First-principles data

Q: What does DFT (r2SCAN) give for Fe3Ir in P4/mmm?
A: The E_f is -0.16 eV per atom.

Q: What does r2SCAN+rVV10 give for Mn2TeO6 in P-31c, No. 163?
A: The E_f is -1.71 eV per atom.

Task: estimate the DFT (r2SCAN) result for Sr2NiSbO6 in R-3, No. 148.
Answer: E_f -2.15 eV per atom

Task: estimate the DFT (r2SCAN) result for NaB2AsO6 in P1, No. 1.
Answer: E_f -2.08 eV per atom

Q: What does r2SCAN+U give for MnCr2O7 in C2, No. 5?
A: The E_f is -1.75 eV per atom.

Q: What does DFT (PBE) give for Rb2Ni3S4 in P6_3/mmc, No. 194?
A: The E_f is -0.74 eV per atom.

Task: estimate the DFT (PBE) result for Li8MgGe in P-4m2, No. 115.
Answer: E_f -0.15 eV per atom

Q: What does DFT (r2SCAN) give for Pd3Cu4Be8 in I4/mmm, No. 139?
A: The E_f is -0.27 eV per atom.

Task: estimate the DFT (r2SCAN) result for NiIrAlSi in P2_1, No. 4 (spin-paired calculation).
Answer: E_f -0.73 eV per atom

Task: estimate the DFT (PBE) result for AgRuF8 in P2/m.
Answer: E_f -1.34 eV per atom

Task: estimate the DFT (r2SCAN) result for GdRh6SnB2 in P4/mmm, No. 123.
Answer: E_f -0.61 eV per atom

Q: What does DFT (r2SCAN) give for Lu2BiO2 in I4/mmm, No. 139?
A: The E_f is -2.87 eV per atom.

Q: What does DFT (r2SCAN) give for ScRe2O6 in P42/mnm?
A: The E_f is -2.20 eV per atom.

Q: What does DFT (PBE) give for barium disilicate (BaSi2O5) in Cmc2_1, No. 36?
A: The E_f is -2.87 eV per atom.
When BaSi2O5 (Pnma) is measured, the formation enthalpy is -609 kcal/mol (298 K).

Q: What does r2SCAN+U give for Ca6Fe17O32 in Cm, No. 8?
A: The E_f is -1.98 eV per atom.

Task: estimate the DFT (r2SCAN) result for La2SiCl2 in P-3m1.
Answer: E_f -1.88 eV per atom

Task: estimate the r2SCAN+rVV10 result for HgCdZn2Te4 in I-4.
Answer: E_f -0.43 eV per atom

Task: estimate the r2SCAN+U result for LaCoAlCmO6 in Pm, No. 6.
Answer: E_f -3.05 eV per atom

Task: estimate the DFT (PBE) result for K2WBr6 in Fm-3m, No. 225.
Answer: E_f -1.04 eV per atom
Measurements on K2WBr6 (phase not stated) find a formation enthalpy of -1085 kJ/mol, or -1.249 eV/atom (single crystal, 298 K).

Q: What does r2SCAN+rVV10 give for Cu3InSnSe5 in P1?
A: The E_f is -0.40 eV per atom.

Q: What does r2SCAN+U give for ZnMnFeO4 in C2/c, No. 15?
A: The E_f is -1.83 eV per atom.

Task: estimate the DFT (r2SCAN) result for CaCdPb in P-62m, No. 189.
Answer: E_f -0.51 eV per atom

Task: estimate the r2SCAN+U result for RbCrF4 in P4/mmm, No. 123.
Answer: E_f -3.09 eV per atom

Task: estimate the r2SCAN+U+rVV10 result for CsMnCl4 in P4/mmm, No. 123.
Answer: E_f -1.59 eV per atom

Task: estimate the r2SCAN+rVV10 result for K2OsI6 in P2_1/c, No. 14.
Answer: E_f -0.70 eV per atom

Task: estimate the DFT (PBE) result for Cr2GeAs in P2_1, No. 4.
Answer: E_f -0.04 eV per atom

Q: What does DFT (PBEsol) give for Ca2Fe7Ge5 in I4/mmm?
A: The E_f is -0.28 eV per atom.

Task: estimate the r2SCAN+U result for Cs2VF5 in P4/mmm.
Answer: E_f -3.20 eV per atom

Q: What does DFT (PBE) give for EuMoCN in R3m, No. 160?
A: The E_f is -0.30 eV per atom.

Q: What does DFT (r2SCAN) give for KCo4S4 in Cmmm, No. 65?
A: The E_f is -0.58 eV per atom.

Task: estimate the DFT (r2SCAN) result for yttrium orthoniobate (YNbO4) in I4_1/amd, No. 141.
Answer: E_f -3.34 eV per atom

Q: What does r2SCAN+rVV10 give for magnesium hafnate (MgHfO3) in R-3, No. 148?
A: The E_f is -3.46 eV per atom.